Relaxed structures from a DFT study of W on In's site in InAl7N8 (Cm)

They can include metastable forms and reference structures, such as a clean host or a free molecule. Learned potentials proposed many of the starting structures, and made any amorphous part.

A periodic cell (Al28In3N32W, atomic moments summing to 2.4 μB), relaxed in r2SCAN with forces of up to 0.11 eV/Å left:
64
Lattice="-5.0701 6.3149 5.4776 5.0701 6.3149 -5.4776 -5.1002 6.3149 -5.4806" pbc="T T T"
Al -0.018 11.064 -8.192
N -0.727 9.493 -7.444
Al -2.61 9.481 -7.302
Al -2.508 12.63 -7.29
N -0.589 12.63 -7.259
Al -2.61 15.778 -7.302
N 1.916 6.315 -5.455
Al -5.093 9.416 -5.45
N 2.124 9.449 -5.46
In 0.003 9.46 -5.485
In -5.083 12.63 -5.473
N -2.969 12.63 -5.459
Al -5.094 15.843 -5.45
N -3.077 6.315 -5.431
Al -0.057 6.315 -5.442
N -3.152 9.474 -5.449
Al -0.022 12.63 -5.417
N -3.152 15.786 -5.45
N -0.69 7.779 -4.465
N -5.71 7.899 -4.467
Al -2.582 7.885 -4.514
Al 2.557 7.875 -4.509
N -5.739 10.908 -4.483
Al -2.54 11.048 -4.519
N -0.655 11.15 -4.456
Al -2.54 14.211 -4.519
N -5.739 14.351 -4.483
N -5.71 17.361 -4.467
N -3.181 4.716 -2.692
Al -0.022 4.762 -2.723
N 1.901 4.762 -2.711
Al -5.088 7.88 -2.714
N -3.181 7.914 -2.692
Al -0.022 7.868 -2.723
N 1.901 7.868 -2.711
Al -5.122 11.017 -2.732
N -3.204 11.025 -2.715
Al 0.016 11.033 -2.722
Al -5.122 14.242 -2.732
N -3.204 14.234 -2.715
N -5.797 9.452 -1.966
N -0.791 12.63 -2.025
N -0.712 6.315 -1.95
Al -2.499 3.156 -1.819
N -0.581 3.168 -1.818
Al -2.597 6.315 -1.817
Al -2.499 9.474 -1.819
N -0.581 9.461 -1.818
Al -7.638 12.63 -1.797
N -5.685 12.63 -1.821
Al -2.694 12.63 -1.848
W -0.071 12.63 -0.244
N -3.136 6.315 0.038
In -5.067 9.484 -0.007
N -2.946 9.496 0.018
Al -2.514 4.723 0.949
Al -2.514 7.906 0.949
N -5.725 7.794 1.022
Al -7.652 11.06 0.964
Al -2.513 11.07 0.968
N -5.76 11.166 1.013
N -3.148 4.741 2.753
Al -5.054 7.912 2.756
N -3.148 7.889 2.753

A periodic cell (Al28In3N32W, net moment 3 μB), relaxed in HSE06 with forces of up to 0.13 eV/Å left:
64
Lattice="-5.0701 6.3149 5.4776 5.0701 6.3149 -5.4776 -5.1002 6.3149 -5.4806" pbc="T T T"
Al -0.027 11.045 -8.169
N -0.719 9.477 -7.426
Al -2.609 9.471 -7.303
Al -2.506 12.627 -7.305
N -0.583 12.63 -7.276
Al -2.599 15.774 -7.331
N -3.026 6.335 -5.472
Al -0.027 6.314 -5.456
N 1.925 6.307 -5.462
Al -5.102 9.437 -5.456
N -3.15 9.477 -5.454
In 0.016 9.477 -5.465
N 2.129 9.454 -5.483
In -5.077 12.642 -5.489
N -2.968 12.622 -5.476
N -3.124 15.766 -5.468
Al -5.081 15.852 -5.497
Al -0.012 12.622 -5.423
N -0.672 7.776 -4.489
N -5.685 7.887 -4.542
Al -2.553 7.909 -4.521
Al 2.59 7.871 -4.547
N -5.725 10.927 -4.494
Al -2.524 11.054 -4.519
Al -2.533 14.197 -4.534
N -5.728 14.357 -4.493
N -0.639 11.161 -4.428
N -5.762 17.326 -4.447
Al -5.091 7.882 -2.763
N -3.182 4.717 -2.731
N 1.901 4.749 -2.71
Al -0.016 4.754 -2.732
N -3.182 7.906 -2.718
Al -0.009 7.858 -2.746
N 1.921 7.863 -2.74
Al -5.093 11.024 -2.745
N -3.173 11.039 -2.713
Al -5.1 14.24 -2.742
N -3.184 14.229 -2.728
Al 0.021 11.062 -2.65
N -0.704 6.307 -1.963
N -5.781 9.453 -1.991
N -0.72 12.682 -1.913
Al -2.493 3.154 -1.838
N -0.572 3.167 -1.828
Al -2.592 6.315 -1.836
N -0.591 9.429 -1.848
Al -2.496 9.465 -1.833
Al -7.58 12.61 -1.849
N -5.661 12.629 -1.832
Al -2.628 12.644 -1.835
W 0.086 12.427 -0.125
N -3.127 6.314 0.02
In -5.072 9.463 -0.032
N -2.96 9.481 0.005
Al -2.504 4.723 0.933
Al -2.509 7.903 0.944
Al -7.613 11.034 0.932
N -5.72 7.783 1.011
Al -2.56 11.055 0.963
N -5.734 11.155 0.99
N -3.128 4.739 2.733
Al -5.074 7.911 2.744
N -3.158 7.871 2.763

A periodic cell (Al28In3N32W, charge -1, net moment 4 μB), relaxed in HSE06 with forces of up to 0.12 eV/Å left:
64
Lattice="-5.0701 6.3149 5.4776 5.0701 6.3149 -5.4776 -5.1002 6.3149 -5.4806" pbc="T T T"
Al -0.039 11.069 -8.203
N -0.728 9.497 -7.435
Al -2.615 9.482 -7.311
Al -2.513 12.64 -7.292
N -0.594 12.64 -7.256
Al -2.615 15.797 -7.311
Al -0.057 6.325 -5.451
N 1.9 6.325 -5.458
Al -5.1 9.382 -5.475
N -3.142 9.489 -5.452
In 0.001 9.489 -5.478
N 2.111 9.462 -5.478
In -5.084 12.64 -5.479
N -2.974 12.639 -5.462
N -3.142 15.79 -5.452
Al -5.1 15.898 -5.475
N -2.96 6.325 -5.433
N -0.669 7.799 -4.473
N -5.745 7.912 -4.465
Al -2.554 7.909 -4.523
Al 2.547 7.885 -4.521
N -5.73 10.911 -4.506
Al -2.533 11.063 -4.515
Al -2.533 14.217 -4.515
N -5.73 14.368 -4.507
N -5.746 17.368 -4.464
N -0.647 11.163 -4.438
N -3.194 4.73 -2.711
Al -0.022 4.769 -2.727
N 1.898 4.77 -2.709
Al -5.109 7.896 -2.725
N -3.194 7.92 -2.711
Al -0.023 7.881 -2.727
N 1.898 7.88 -2.709
Al -5.129 11.027 -2.747
N -3.218 11.033 -2.724
Al 0.002 11.077 -2.651
N -3.218 14.246 -2.724
Al -5.129 14.252 -2.747
N -0.714 6.325 -1.954
N -5.798 9.467 -1.957
N -0.825 12.64 -2.006
Al -2.51 3.165 -1.834
N -0.602 3.197 -1.833
Al -2.603 6.325 -1.832
Al -2.51 9.485 -1.834
N -0.602 9.453 -1.833
Al -7.634 12.64 -1.817
N -5.678 12.64 -1.835
Al -2.681 12.64 -1.844
N -3.132 6.325 0.023
In -5.069 9.476 0
N -2.959 9.503 0
Al -5.092 6.324 0.073
Al -2.507 4.727 0.935
Al -2.507 7.923 0.935
N -5.717 7.801 1.039
Al -7.624 11.055 0.955
Al -2.523 11.079 0.956
N -5.739 11.166 1.005
N -3.137 4.749 2.729
N -3.137 7.901 2.729
Al -5.068 7.887 2.826
W -4.984 6.325 5.265

A periodic cell (Al28In3N32W, charge -3), relaxed in HSE06:
64
Lattice="-5.0701 6.3149 5.4776 5.0701 6.3149 -5.4776 -5.1002 6.3149 -5.4806" pbc="T T T"
Al -0.024 11.084 -8.206
N -0.697 9.527 -7.401
Al -2.57 9.506 -7.304
Al -2.487 12.63 -7.269
Al -2.57 15.754 -7.304
N -0.57 12.63 -7.201
Al -0.158 6.315 -5.454
N 2.122 9.418 -5.49
In -5.057 12.63 -5.466
N -2.994 6.315 -5.38
N 1.78 6.315 -5.401
N -3.099 9.488 -5.446
In 0.013 9.49 -5.437
N -2.942 12.63 -5.435
N -3.099 15.772 -5.446
N -5.684 10.861 -4.552
N -5.684 14.398 -4.552
N -0.692 7.798 -4.462
Al 2.571 7.839 -4.52
Al -2.585 7.879 -4.522
Al -2.512 11.055 -4.469
Al -2.512 14.205 -4.469
N -5.737 7.862 -4.439
N -0.611 11.163 -4.36
N -5.737 17.398 -4.439
Al -5.189 10.994 -2.757
Al -5.189 14.265 -2.757
N -3.187 4.724 -2.692
Al -0.016 4.774 -2.73
N 1.91 4.783 -2.695
N 1.91 7.847 -2.695
Al -5.094 7.861 -2.728
N -3.187 7.906 -2.692
Al -0.016 7.856 -2.73
N -3.28 10.998 -2.723
N -3.28 14.261 -2.723
Al 0.124 11.049 -2.556
N -1.131 12.627 -2.002
N -0.608 3.238 -1.86
N -0.699 6.315 -1.942
N -5.767 9.418 -1.923
N -0.609 9.393 -1.86
N -5.679 12.63 -1.851
Al -2.503 3.147 -1.842
Al -2.587 6.315 -1.828
Al -2.503 9.483 -1.842
Al -7.918 12.63 -1.797
Al -2.926 12.629 -1.797
W -0.074 12.63 -0.546
Al 0.037 2.934 -0.046
N -3.096 6.315 0.031
In -5.058 9.455 0.041
N -2.948 9.527 -0.012
Al 0.037 9.695 -0.045
Al -5.06 6.315 0.132
Al -2.447 4.678 0.9
Al -2.447 7.952 0.9
Al -7.655 11.066 0.955
N -5.762 11.147 1.016
Al -2.499 11.105 0.958
N -5.681 7.781 1.118
N -3.02 4.636 2.661
N -3.019 7.994 2.661
Al -4.945 7.896 2.922

A periodic cell (Al28In3N32W, charge -2, net moment 5 μB), relaxed in HSE06:
64
Lattice="-5.0701 6.3149 5.4776 5.0701 6.3149 -5.4776 -5.1002 6.3149 -5.4806" pbc="T T T"
Al -0.031 11.1 -8.268
N -0.721 9.506 -7.454
Al -2.609 9.481 -7.315
Al -2.519 12.63 -7.29
Al -2.609 15.779 -7.315
N -0.604 12.63 -7.245
W -4.827 6.315 -5.476
Al -0.153 6.315 -5.455
N 1.808 6.315 -5.451
Al -5.1 9.358 -5.467
In -0.026 9.504 -5.486
N 2.076 9.46 -5.481
In -5.089 12.63 -5.478
N -2.981 12.63 -5.456
Al -5.1 15.902 -5.467
N -3.13 9.502 -5.45
Al -0.025 12.63 -5.399
N -3.13 15.757 -5.45
N -0.666 7.822 -4.456
N -5.841 7.945 -4.486
Al -2.567 7.891 -4.532
Al 2.491 7.863 -4.538
N -5.732 10.901 -4.511
Al -2.529 11.063 -4.501
Al -2.529 14.197 -4.501
N -5.732 14.358 -4.511
N -5.841 17.314 -4.487
N -0.648 11.171 -4.409
Al -5.101 7.844 -2.791
Al -5.113 11.008 -2.753
Al -5.113 14.252 -2.753
N -3.176 4.705 -2.7
Al -0.03 4.745 -2.719
N 1.881 4.763 -2.7
N -3.176 7.925 -2.7
Al -0.03 7.885 -2.719
N 1.881 7.867 -2.7
N -3.206 11.027 -2.714
N -3.206 14.232 -2.714
Al -0.005 11.107 -2.609
N -0.719 6.315 -1.954
N -5.791 9.439 -1.977
Al -7.598 12.63 -1.862
N -5.66 12.63 -1.888
N -0.809 12.63 -1.886
Al -2.507 3.149 -1.823
N -0.596 3.168 -1.818
Al -2.609 6.315 -1.839
Al -2.507 9.481 -1.823
N -0.596 9.461 -1.818
Al -2.654 12.63 -1.795
N -3.134 6.315 0.023
In -5.096 9.441 -0.008
N -2.994 9.484 -0.003
N -7.807 12.63 -0.027
Al -2.514 4.708 0.931
Al -2.514 7.922 0.931
Al -7.637 11.054 0.946
Al -2.579 11.081 0.94
N -5.736 11.123 1.022
N -5.718 7.774 1.069
N -3.142 4.735 2.726
N -3.142 7.894 2.726
Al -5.075 7.837 2.868

A periodic cell (Al28In3N32W, charge -1, net moment 2 μB), relaxed in HSE06 with forces of up to 0.23 eV/Å left:
64
Lattice="-5.0701 6.3149 5.4776 5.0701 6.3149 -5.4776 -5.1002 6.3149 -5.4806" pbc="T T T"
Al -0.071 11.091 -8.237
N -0.733 9.505 -7.452
Al -2.624 9.495 -7.316
Al -2.53 12.64 -7.294
Al -2.625 15.785 -7.315
N -0.606 12.64 -7.246
Al -0.105 6.324 -5.453
N 1.829 6.325 -5.458
Al -5.116 9.331 -5.462
N -3.145 9.517 -5.454
In -0.012 9.508 -5.485
N 2.092 9.456 -5.479
N -2.994 12.641 -5.464
N -3.148 15.765 -5.453
N -5.802 7.839 -4.497
N -0.677 7.82 -4.467
Al 2.515 7.853 -4.53
Al -2.548 7.96 -4.52
N -5.734 10.892 -4.504
Al -2.544 11.081 -4.513
Al -2.543 14.2 -4.512
N -5.734 14.385 -4.503
N -5.798 17.44 -4.499
N -0.659 11.181 -4.424
Al -5.142 7.874 -2.759
Al -5.104 11.019 -2.753
Al -5.104 14.261 -2.752
N -3.209 4.725 -2.72
Al -0.032 4.76 -2.719
N 1.877 4.773 -2.704
N -3.209 7.926 -2.72
Al -0.032 7.889 -2.719
N 1.876 7.878 -2.704
N -3.194 11.045 -2.713
N -3.194 14.234 -2.713
Al -0.017 11.095 -2.648
N -0.732 6.325 -1.957
N -5.804 9.459 -1.974
Al -7.566 12.64 -1.922
N -5.661 12.639 -1.873
Al -2.514 3.16 -1.827
N -0.601 3.176 -1.822
Al -2.62 6.325 -1.84
Al -2.513 9.49 -1.827
N -0.601 9.475 -1.822
Al -2.63 12.64 -1.791
N -0.75 12.64 -1.849
W -9.736 12.641 -0.125
N -3.134 6.325 0.022
In -0.005 6.324 0.004
In -5.08 9.456 -0.008
N -2.977 9.508 -0.002
Al -0.019 9.629 0.02
N -7.856 12.635 -0.018
Al -5.094 6.325 0.072
Al -2.513 4.712 0.926
Al -2.513 7.937 0.926
Al -2.553 11.111 0.947
Al -7.615 11.002 0.96
N -5.746 11.143 1.011
N -5.729 7.784 1.054
N -3.153 4.745 2.726
N -3.151 7.905 2.725
Al -5.086 7.87 2.831

A periodic cell (Al28In3N32W, net moment 1 μB), relaxed in HSE06:
64
Lattice="-5.0701 6.3149 5.4776 5.0701 6.3149 -5.4776 -5.1002 6.3149 -5.4806" pbc="T T T"
Al -0.03 11.051 -8.175
N -0.718 9.479 -7.428
Al -2.609 9.473 -7.305
Al -2.506 12.623 -7.3
N -0.582 12.628 -7.263
Al -2.599 15.772 -7.326
N -3.024 6.33 -5.491
Al -0.037 6.312 -5.461
N 1.914 6.308 -5.464
Al -5.103 9.428 -5.454
N -3.151 9.474 -5.454
In 0.016 9.474 -5.468
N 2.131 9.451 -5.482
In -5.078 12.648 -5.487
N -2.968 12.62 -5.471
N -3.12 15.762 -5.466
Al -5.079 15.89 -5.499
N -0.674 7.775 -4.489
N -5.703 7.878 -4.518
Al -2.554 7.904 -4.526
Al 2.573 7.866 -4.539
N -5.722 10.923 -4.496
Al -2.523 11.051 -4.519
Al -2.531 14.196 -4.532
N -5.722 14.37 -4.499
N -0.637 11.156 -4.428
N -5.766 17.352 -4.443
N -3.183 4.716 -2.732
Al -0.018 4.753 -2.732
N 1.897 4.75 -2.71
Al -5.094 7.877 -2.746
N -3.184 7.9 -2.721
Al -0.013 7.853 -2.744
N 1.915 7.859 -2.732
Al -5.09 11.022 -2.747
N -3.17 11.036 -2.713
Al 0.023 11.042 -2.654
Al -5.096 14.245 -2.747
N -3.178 14.225 -2.724
N -0.706 6.304 -1.96
N -5.779 9.454 -1.988
N -0.596 9.421 -1.85
Al -7.572 12.611 -1.862
N -0.704 12.668 -1.919
Al -2.491 3.153 -1.84
N -0.571 3.162 -1.826
Al -2.593 6.311 -1.836
Al -2.496 9.46 -1.834
N -5.658 12.629 -1.843
Al -2.626 12.637 -1.832
W 0.082 12.477 -0.133
N -3.123 6.314 0.022
In -5.071 9.465 -0.029
N -2.96 9.486 0.004
Al -5.079 6.307 0.061
Al -2.501 4.721 0.931
Al -2.501 7.91 0.939
Al -7.621 11.034 0.926
N -5.717 7.784 1.014
Al -2.554 11.062 0.963
N -5.739 11.155 0.992
N -3.127 4.737 2.732
Al -5.068 7.909 2.743
N -3.153 7.874 2.757

A periodic cell (Al28In3N32W, charge +3), relaxed in DD-RSH-CAM with forces of up to 0.17 eV/Å left:
64
Lattice="-5.0701 6.3149 5.4776 5.0701 6.3149 -5.4776 -5.1002 6.3149 -5.4806" pbc="T T T"
W -0.042 12.629 -10.942
Al 0 11.057 -8.139
N -0.721 9.498 -7.461
Al -2.606 9.488 -7.32
Al -2.524 12.63 -7.299
N -0.595 12.63 -7.286
Al -2.606 15.772 -7.32
N -3.25 6.315 -5.472
Al -0.062 6.315 -5.452
N 1.906 6.315 -5.451
Al -5.078 9.529 -5.498
N -3.159 9.484 -5.459
In -0.015 9.482 -5.487
N 2.113 9.452 -5.462
In -5.092 12.63 -5.478
N -2.983 12.63 -5.476
Al -5.078 15.731 -5.498
N -3.159 15.776 -5.459
N -5.679 7.838 -4.573
N -5.679 17.421 -4.573
N -0.71 7.778 -4.492
Al 2.457 7.883 -4.529
Al -2.56 7.967 -4.485
N -5.743 10.912 -4.469
Al -2.541 11.076 -4.519
Al -2.541 14.183 -4.519
N -5.743 14.348 -4.469
N -0.66 11.172 -4.432
N -3.186 4.714 -2.708
Al -0.028 4.774 -2.74
N 1.907 4.758 -2.735
Al -5.07 7.888 -2.661
N -3.186 7.916 -2.708
Al -0.028 7.856 -2.74
N 1.907 7.872 -2.735
Al -5.101 11.022 -2.727
N -3.17 11.048 -2.703
Al 0.024 10.999 -2.735
Al -5.101 14.238 -2.727
N -3.17 14.211 -2.703
N -0.709 6.315 -1.956
N -5.791 9.447 -1.983
Al -7.593 12.63 -1.913
Al -2.499 3.146 -1.815
N -0.576 3.167 -1.822
Al -2.587 6.315 -1.815
Al -2.499 9.483 -1.815
N -0.576 9.463 -1.822
N -5.699 12.63 -1.814
Al -2.686 12.63 -1.812
N -0.626 12.63 -1.741
N -3.136 6.315 0.032
In -5.085 9.463 -0.009
N -2.957 9.493 0.016
Al -5.086 6.315 0.063
Al -2.522 4.726 0.943
Al -2.522 7.904 0.943
Al -2.613 11.061 0.948
N -5.73 7.772 1.045
Al -7.631 10.978 0.992
N -5.78 11.166 0.986
Al -5.046 7.946 2.742
N -3.162 4.745 2.764
N -3.162 7.885 2.764

A periodic cell (Al28In3N32W, charge +2, net moment 1 μB), relaxed in DD-RSH-CAM:
64
Lattice="-5.0701 6.3149 5.4776 5.0701 6.3149 -5.4776 -5.1002 6.3149 -5.4806" pbc="T T T"
Al -0.002 11.045 -8.171
N -0.716 9.491 -7.461
Al -2.602 9.481 -7.318
Al -2.513 12.63 -7.306
N -0.586 12.63 -7.304
Al -2.602 15.778 -7.318
Al -0.038 6.315 -5.45
W 5.038 6.315 -5.454
Al -5.072 9.522 -5.492
N -3.144 9.483 -5.46
In -0.006 9.481 -5.488
N 2.12 9.459 -5.463
In -5.082 12.63 -5.486
N -2.972 12.63 -5.48
Al -5.072 15.738 -5.492
N -3.144 15.776 -5.46
N -3.188 6.315 -5.445
N 1.938 6.315 -5.447
N -5.667 7.91 -4.577
N -5.667 17.35 -4.577
N -0.691 7.779 -4.492
Al -2.556 7.929 -4.499
Al 2.503 7.893 -4.529
N -5.737 10.924 -4.472
Al -2.533 11.069 -4.522
Al -2.533 14.19 -4.522
N -5.737 14.335 -4.472
N -0.652 11.172 -4.442
N -3.179 4.713 -2.708
Al -0.017 4.767 -2.744
N 1.917 4.755 -2.735
Al -5.072 7.899 -2.693
N -3.179 7.917 -2.708
Al -0.017 7.863 -2.744
N 1.917 7.874 -2.735
Al -5.097 11.03 -2.728
N -3.171 11.043 -2.709
Al 0.016 11.035 -2.724
Al -5.097 14.23 -2.728
N -3.171 14.216 -2.709
N -0.702 6.315 -1.963
N -5.786 9.454 -1.983
Al -7.603 12.63 -1.853
Al -2.491 3.15 -1.82
N -0.567 3.166 -1.829
Al -2.586 6.315 -1.821
Al -2.491 9.48 -1.82
N -0.567 9.464 -1.829
N -5.688 12.63 -1.809
Al -2.646 12.63 -1.822
N -0.677 12.63 -1.793
Al -5.083 6.315 0.05
N -3.133 6.315 0.028
In -5.076 9.464 -0.011
N -2.95 9.485 0.014
Al -2.567 11.051 0.949
Al -2.517 4.732 0.95
N -5.722 7.773 1.035
Al -2.517 7.898 0.95
Al -7.626 11.015 0.979
N -5.761 11.166 0.985
N -3.159 4.752 2.769
Al -5.054 7.909 2.753
N -3.159 7.878 2.769

A periodic cell (Al28In3N32W, charge +1, net moment 2 μB), relaxed in DD-RSH-CAM with forces of up to 0.24 eV/Å left:
64
Lattice="-5.0701 6.3149 5.4776 5.0701 6.3149 -5.4776 -5.1002 6.3149 -5.4806" pbc="T T T"
Al -0.012 11.036 -8.183
N -0.728 9.481 -7.448
Al -2.616 9.477 -7.31
Al -2.518 12.63 -7.305
N -0.592 12.63 -7.301
Al -2.616 15.783 -7.31
N -3.153 6.315 -5.462
Al -5.094 9.495 -5.459
N -3.159 9.477 -5.455
In -0.012 9.473 -5.484
N 2.107 9.469 -5.467
In -5.088 12.63 -5.482
N -2.978 12.63 -5.475
Al -5.094 15.764 -5.459
N -3.159 15.782 -5.455
Al -0.024 6.315 -5.44
N 1.98 6.315 -5.45
Al -0.028 12.63 -5.436
N -0.689 7.775 -4.482
N -5.705 7.94 -4.511
Al -2.575 7.893 -4.523
Al 2.529 7.912 -4.517
N -5.749 10.931 -4.467
Al -2.544 11.059 -4.525
N -0.665 11.166 -4.457
Al -2.544 14.201 -4.525
N -5.749 14.328 -4.467
N -5.705 17.319 -4.511
N -3.181 4.716 -2.709
Al -0.026 4.761 -2.734
N 1.902 4.754 -2.724
Al -5.082 7.909 -2.706
N -3.181 7.913 -2.709
Al -0.026 7.868 -2.734
N 1.902 7.876 -2.724
Al -5.108 11.033 -2.722
N -3.182 11.041 -2.711
Al 0.004 11.046 -2.733
Al -5.108 14.226 -2.723
N -3.182 14.219 -2.711
N -0.71 6.315 -1.957
N -5.798 9.463 -1.97
N -0.672 12.63 -1.881
Al -2.498 3.154 -1.823
N -0.575 3.158 -1.817
Al -2.596 6.315 -1.823
Al -2.499 9.476 -1.823
N -0.575 9.472 -1.818
Al -7.616 12.63 -1.822
N -5.684 12.63 -1.799
Al -2.618 12.63 -1.841
N -3.146 6.315 0.028
In -5.082 9.472 -0.007
N -2.963 9.475 0.011
W -0.109 12.63 -0.006
Al -2.528 4.736 0.954
N -5.735 7.779 1.02
Al -2.528 7.894 0.954
Al -2.542 11.033 0.961
Al -7.645 11.051 0.955
N -5.759 11.17 0.996
Al -5.066 7.899 2.744
N -3.165 4.751 2.767
N -3.165 7.879 2.767

A periodic cell (Al28In3N32W, net moment 3 μB), relaxed in DD-RSH-CAM with forces of up to 0.21 eV/Å left:
64
Lattice="-5.0701 6.3149 5.4776 5.0701 6.3149 -5.4776 -5.1002 6.3149 -5.4806" pbc="T T T"
Al -0.027 11.043 -8.174
N -0.719 9.477 -7.431
Al -2.608 9.471 -7.304
Al -2.506 12.627 -7.306
N -0.583 12.629 -7.28
Al -2.598 15.775 -7.33
N -3.028 6.331 -5.472
Al -0.024 6.314 -5.453
N 1.93 6.308 -5.462
Al -5.103 9.442 -5.454
N -3.148 9.475 -5.455
In 0.012 9.476 -5.467
N 2.128 9.457 -5.482
In -5.08 12.641 -5.49
N -2.968 12.623 -5.477
Al -5.083 15.844 -5.495
N -3.123 15.769 -5.467
Al -0.013 12.622 -5.424
N -0.672 7.774 -4.487
N -5.688 7.897 -4.537
Al -2.551 7.905 -4.522
Al 2.589 7.875 -4.546
N -5.728 10.928 -4.49
Al -2.525 11.056 -4.521
Al -2.532 14.196 -4.534
N -5.731 14.353 -4.489
N -5.759 17.321 -4.452
N -0.642 11.163 -4.433
Al -5.091 7.886 -2.76
N -3.182 4.717 -2.729
N 1.902 4.749 -2.713
Al -0.015 4.754 -2.733
N -3.181 7.905 -2.719
Al -0.011 7.857 -2.746
N 1.92 7.865 -2.738
Al -5.093 11.024 -2.744
N -3.173 11.04 -2.715
Al 0.019 11.06 -2.658
Al -5.099 14.24 -2.742
N -3.183 14.228 -2.728
N -0.704 6.307 -1.966
N -5.781 9.455 -1.991
N -0.715 12.676 -1.914
Al -2.492 3.153 -1.836
N -0.572 3.165 -1.829
Al -2.591 6.314 -1.837
N -0.591 9.43 -1.847
Al -2.496 9.465 -1.833
Al -7.578 12.612 -1.848
N -5.66 12.629 -1.83
Al -2.624 12.642 -1.836
W 0.08 12.436 -0.119
N -3.126 6.314 0.019
In -5.073 9.463 -0.03
N -2.96 9.48 0.004
Al -2.505 4.722 0.936
Al -2.509 7.905 0.944
Al -7.608 11.035 0.935
N -5.721 7.781 1.011
Al -2.555 11.052 0.962
N -5.732 11.157 0.992
N -3.13 4.741 2.736
Al -5.076 7.907 2.743
N -3.159 7.872 2.762

A periodic cell (Al28In3N32W, charge -1, net moment 4 μB), relaxed in DD-RSH-CAM:
64
Lattice="-5.0701 6.3149 5.4776 5.0701 6.3149 -5.4776 -5.1002 6.3149 -5.4806" pbc="T T T"
Al -0.039 11.068 -8.204
N -0.726 9.496 -7.437
Al -2.612 9.484 -7.311
Al -2.512 12.64 -7.292
N -0.593 12.64 -7.255
Al -2.612 15.796 -7.311
Al -0.064 6.325 -5.452
N 1.895 6.325 -5.457
Al -5.1 9.385 -5.471
N -3.139 9.49 -5.452
In -0.002 9.487 -5.478
N 2.11 9.461 -5.476
In -5.086 12.64 -5.481
N -2.974 12.64 -5.462
N -3.139 15.789 -5.452
Al -5.1 15.894 -5.471
N -2.969 6.325 -5.439
N -0.672 7.797 -4.471
N -5.748 7.927 -4.459
Al -2.557 7.904 -4.525
Al 2.55 7.885 -4.521
N -5.73 10.913 -4.504
Al -2.53 11.064 -4.516
Al -2.53 14.215 -4.516
N -5.73 14.366 -4.504
N -5.748 17.352 -4.459
N -0.647 11.164 -4.438
N -3.192 4.729 -2.71
Al -0.025 4.769 -2.729
N 1.896 4.771 -2.709
Al -5.109 7.896 -2.727
N -3.192 7.921 -2.71
Al -0.025 7.88 -2.729
N 1.896 7.879 -2.709
Al -5.125 11.026 -2.748
N -3.214 11.034 -2.724
Al 0.002 11.081 -2.654
N -3.214 14.245 -2.724
Al -5.125 14.254 -2.748
N -0.714 6.325 -1.957
N -5.796 9.468 -1.959
N -0.82 12.64 -2.012
Al -2.507 3.165 -1.831
N -0.599 3.195 -1.833
Al -2.603 6.325 -1.832
Al -2.507 9.484 -1.831
N -0.599 9.455 -1.833
Al -7.634 12.64 -1.817
N -5.681 12.64 -1.841
Al -2.674 12.64 -1.842
N -3.13 6.325 0.024
In -5.072 9.477 0
N -2.96 9.504 0.002
Al -5.093 6.325 0.076
Al -2.506 4.725 0.935
Al -2.506 7.925 0.935
N -5.717 7.801 1.039
Al -7.627 11.061 0.953
Al -2.52 11.079 0.957
N -5.742 11.168 1.006
N -3.137 4.747 2.729
N -3.137 7.903 2.729
Al -5.068 7.884 2.824
W -4.999 6.325 5.27

A periodic cell (Al28In3N32W, charge -2, net moment 5 μB), relaxed in DD-RSH-CAM:
64
Lattice="-5.0701 6.3149 5.4776 5.0701 6.3149 -5.4776 -5.1002 6.3149 -5.4806" pbc="T T T"
Al -0.034 11.094 -8.265
N -0.722 9.501 -7.453
Al -2.609 9.479 -7.315
Al -2.519 12.63 -7.289
Al -2.609 15.78 -7.315
N -0.605 12.63 -7.248
W -4.834 6.315 -5.479
Al -0.147 6.315 -5.452
N 1.815 6.315 -5.45
Al -5.104 9.363 -5.464
In -0.026 9.501 -5.484
N 2.078 9.461 -5.481
In -5.092 12.63 -5.479
N -2.982 12.63 -5.456
Al -5.104 15.896 -5.464
N -3.13 9.5 -5.449
Al -0.027 12.63 -5.4
N -3.13 15.76 -5.449
N -0.665 7.818 -4.454
Al -2.562 7.888 -4.532
Al 2.498 7.866 -4.537
N -5.838 7.958 -4.479
N -5.735 10.904 -4.507
Al -2.529 11.063 -4.502
Al -2.529 14.196 -4.502
N -5.735 14.355 -4.507
N -5.838 17.302 -4.479
N -0.65 11.171 -4.415
Al -5.104 7.85 -2.788
Al -5.113 11.009 -2.752
Al -5.113 14.251 -2.752
N -3.177 4.706 -2.702
Al -0.03 4.746 -2.719
N 1.881 4.762 -2.699
N -3.177 7.924 -2.702
Al -0.03 7.883 -2.719
N 1.881 7.868 -2.699
N -3.206 11.027 -2.714
N -3.206 14.232 -2.714
Al -0.009 11.107 -2.617
N -0.719 6.315 -1.957
N -5.792 9.444 -1.975
Al -7.596 12.63 -1.857
N -5.661 12.63 -1.885
N -0.808 12.63 -1.903
Al -2.507 3.15 -1.822
N -0.596 3.168 -1.819
Al -2.609 6.315 -1.84
Al -2.507 9.479 -1.822
N -0.596 9.461 -1.819
Al -2.649 12.63 -1.797
N -3.134 6.315 0.023
In -5.096 9.444 -0.007
N -2.992 9.483 -0.003
N -7.809 12.63 -0.025
Al -2.514 4.707 0.933
Al -2.514 7.922 0.933
Al -7.632 11.056 0.945
Al -2.572 11.079 0.941
N -5.735 11.127 1.024
N -5.72 7.774 1.063
N -3.144 4.737 2.727
N -3.144 7.893 2.727
Al -5.079 7.838 2.861
